Simulation summary

Compound	Space group	Case	Theory	Remark	Result
formation of In(N(CH3)2)(CH3)2 and SiH3CH3 from In(CH3)3 and SiH3N(CH3)2 by gas-phase ligand exchange	-	-	transition-state theory with Eckart tunneling on ωB97M-V//ωB97X-D3(BJ)	not checked against measurements	log10 of the ratio of reaction rate to collision rate at 100 °C in the high-pressure limit -16.2; log10 of the ratio of reaction rate to collision rate at 200 °C in the high-pressure limit -14.3; log10 of the ratio of reaction rate to collision rate at 300 °C in the high-pressure limit -13.1; log10 of the ratio of reaction rate to collision rate at 400 °C in the high-pressure limit -12.1
amorphous In-Zn-O with In:Zn = 1:5	-	O atom (bonded to 2 In and 2 Zn; 3.14 Å from the defect) at interstitial H (charge -1; as a hydroxyl; nearest metals Zn at 2.4 Å, Zn at 2.5 Å, In at 2.6 Å, Zn at 2.7 Å and In at 2.9 Å)	HSE06 on r²SCAN geometries	such values missed their lab check; a learned potential made the glass; it may ionize in a larger cell; metals trap two of the electrons, and in HSE06 such forms are almost never as stable as charge +1	nuclear quadrupole coupling constant C_Q of ¹⁷O -2.59 MHz
gas-phase reaction WO2Cl2 + HF → WO2FCl + HCl	-	-	r²SCAN-D4//PBE0-D3(BJ)	-	heat of reaction at 298 K (ΔH, negative if exothermic) -4.8 kJ/mol
amorphous In-Zn-O with In:Zn = 5:1	-	O atom (bonded to 3 In and 1 Zn; 2.59 Å from the defect) at an O vacancy holding one H (charge +1; as H on metal; the missing O was bonded to 4 In and 1 Zn; nearest metals Zn at 1.9 Å, In at 2.4 Å, In at 2.6 Å, In at 2.8 Å and In at 2.8 Å)	HSE06 on r²SCAN geometries	such values missed their lab check; a learned potential made the glass	nuclear quadrupole coupling constant C_Q of ¹⁷O 3.83 MHz
H-covered Ge(110)	-	reaction H* + H* → H2(g) (recombinative desorption) at two top atoms that surface each other across a trough (Ge-H and Ge-H), 1.36 nm² cell	r²SCAN+rVV10	-	d(H–H) at the TS (bond formed) 0.77 angstrom; TS bond length of the shorter of the two Ge–H bonds that are cleaved 2.51 angstrom; transition-state interatomic distance of the Ge–H bond broken in the reaction, larger of two values 2.51 angstrom; minimum possible magnitude of the imaginary frequency at the saddle point 222 1/cm
near-interface Si vacancy in Si4O5N2/Si(001)	-	1.8 Å into Si from interface 2, 4-fold Si-coordinated site	hybrid DFT (HSE06)	one site in one model; one charge is only metastable; includes a wider rearrangement of the stack; this method missed its lab check; includes rebonding	offset ΔQ of the potential energy minima in the configuration coordinate diagram, +2/0 16.9 amu^½ Å
D011 Al3Ni	-	-	LAK	not checked against measurements	areal ballistic conductance for transport normal to the (111) plane 0.480 ×10¹⁵ S/m²; mean ballistic G/A, averaged over all planes 0.486 ×10¹⁵ S/m²
amorphous TiO2 with 4.1 OH/nm²	-	reaction O-H* + HfCl4 → O-HfCl3* + HCl at a full inhibitor layer of bis(dimethylamino)dimethylsilane (bound by SiMe2(NMe2)2 + H* → SiC4H12N* + C2H7N; 2.0 per nm²), less one molecule per cell,, 1.46 nm² supercell	optB88-vdW//r²SCAN+rVV10	not checked against measurements; one patch of a glass that a learned potential made	ΔE, separated reactants → separated products -0.93 eV
wurtzite Al0.67Sc0.33N(0001) film sandwiched between Nb-terminated NbN(111) electrodes under short-circuit conditions	-	thickness = 8 cation planes, lower-concentration cation in ordered zigzag chains, misfit strain applied to the rock-salt NbN electrodes, abrupt interfaces and a single domain assumed	self-consistent HSE06 on r²SCAN+rVV10 geometries	the same calculation in HSE06 missed its lab check; the electrode is strained by up to 5.0%; a hybrid is unreliable in the metal	EC − EF at the interface that the polarisation points away from 1.45 eV; electron Schottky barrier height with polarization pointing toward the interface 0.64 eV; hole barrier Φh at the interface with negative bound polarization charge 2.58 eV; hole Schottky barrier height with polarization pointing toward the interface 3.39 eV
monoclinic HfO2	#14	silver at an interstitial site, N↑ − N↓ equivalent to 1 μB at q = +2 and 0 μB at q = +1	DFT (r2SCAN)	other motions may carry the capture; one vibration describes it poorly; from an extrapolated curve; such barriers missed their lab check, and real ones can be far lower	Marcus barrier for electron capture in charge state +2 1.10 eV
otherwise H-covered Si(001)-2×1	-	reaction SiCl4(g) → SiCl3* + Cl* (dissociative adsorption; SiCl3 goes to the Ge atom and Cl to the Si atom) at neighbouring atoms of two dimers in one row (bare Si and bare Ge), 2.36 nm² cell	RPBE//r²SCAN+rVV10	r2SCAN+rVV10 missed its lab check on barriers	activation barrier relative to the adsorbed state 0.44 eV; TS energy vs. separated reactants 0.65 eV; reverse activation barrier Ea(rev) 2.25 eV; overall kinetic barrier (largest cumulative energy climb between any state and a later one) 0.65 eV
the gas-phase reaction GaCl2(OtBu) → GaCl2(OH) + Me2C=CH2	-	-	transition-state theory on r²SCAN-D4//PBE0-D3(BJ)	not checked against measurements	common logarithm of the unimolecular rate coefficient in the high-pressure limit (s⁻¹), 200 °C -8.1; common logarithm of the unimolecular rate coefficient in the high-pressure limit (s⁻¹), 300 °C -4.1; common logarithm of the unimolecular rate coefficient in the high-pressure limit (s⁻¹), 400 °C -1.4